NiTeO3 [#148], (0001) surface, slab: large | the study of adsorption in HSE06+D4 (starting from r2SCAN's structures) | adsorption energy of OH by HSE06+D4 2.02 eV
monoclinic ZnMoO4, (010) surface, slab: large | the study of adsorption in HSE06+D4 (starting from r2SCAN's structures) | adsorption energy of OH by HSE06+D4 2.39 eV
Cr2WMo2O12 [#60], (100) surface, slab: large | the study of adsorption in HSE06+D4 (starting from r2SCAN's structures) | adsorption energy of OH by HSE06+D4 1.17 eV
CuCdGeO4 [P21/c], (010) surface, slab: large | the study of adsorption in HSE06+D4 (starting from r2SCAN's structures) | adsorption energy of OH by HSE06+D4 1.24 eV